SrAgSb (P6₃/mmc) was studied in PBEsol+D3(BJ), where its formation energy equals -0.77 eV per atom. Within rVV10, La₆CuAuGa₄ (I4/mmm) is found to have a density of states within about 0.4 eV of the Fermi level of 0.886 states/eV per atom. Within HSE06, W₂AuPd₃ (Pmm2) is found to have a theoretical band gap of 0.00 eV. K₅AgO₂Te (P4/mmm) was studied in AM05, where its electron effective mass equals 0.53 electron masses. Within r2SCAN, Hf₂WPd (P4/mmm) (remark: without LO-TO splitting) is found to have a highest zone-center phonon of 170 cm⁻¹. Within r2SCAN, RbAgSb2S4 (C2) (on the lattice of RbKSb2S4) (remark: doubtful: a control may not isolate what it is meant to, or may not be quite as described) is found to have a lowest optical phonon at the zone centre (negative if imaginary) of -79.42 cm⁻¹. Hg₂Zn₂Se₃Te (Cm) was studied in r2SCAN, where its density equals 6.791 g/cm³, its mean distance to the nearest neighbour equals 2.526 Å, its lattice constant a equals 14.17 Å, its lattice constant b equals 4.265 Å, its lattice constant c equals 7.371 Å and its β of the conventional cell equals 100.1 °. Within MACE-MPA-0 (machine-learned potential), LuGeNO₂ (Imma) is found to have a lowest optical phonon at the zone centre (negative if imaginary) of -129.5 cm⁻¹. Within r2SCAN, Au₃VS₃Se (R3m) is found to have a formation energy of -0.32 eV per atom. TiCuGe (P4/nmm) was studied in SevenNet-l3i5 (machine-learned potential), where its lowest optical phonon at the zone centre (negative if imaginary) equals 96.75 cm⁻¹. Within LDA, PdPtSb (F-43m) is found to have a density of states within about 0.2 eV of the Fermi level of 0.615 states/eV per atom and a mean Fermi velocity of 6.896 10⁵ m/s. Ta₃Cr (Pm3̄n) (keeping the Mo₃Cr lattice) was studied in rMS-RPBEl, where its density of states within about 0.2 eV of the Fermi level equals 0.798 states/eV per atom, its spin polarisation near the Fermi level equals -21.61 % and its largest spin moment on one atom equals 1.460 μB. Within r2SCAN, NbRh₂Cu (Fm3̄m) is found to have a formation energy of -0.41 eV per atom. H₂HgNCl (Pmma) (+1% strain along [010], no Poisson relaxation) was studied in GW (G₀W₀@HSE06), where its theoretical smallest direct gap equals 5.262 eV. Ca₃AtI₅ (R3) was studied in rVV10, where its electron effective mass equals 0.69 electron masses. La₂Cu₂SbP (P6̄m2) (keeping the La₂Pt₂SbP lattice) was studied in PBEsol, where its resistivity times mean free path, ρλ (along c) equals 21.43 10⁻¹⁶ Ω m².